Calculations on Ge5SnSiC5 [Pm] with r²SCAN (remark: doubtful: the cell and its end members may not have kept one structure) yield an energy of mixing ΔE_mix (reference states: Ge5Si2C5 and Ge5Sn2C5, both in space group Pm) of 108.2 meV per atom.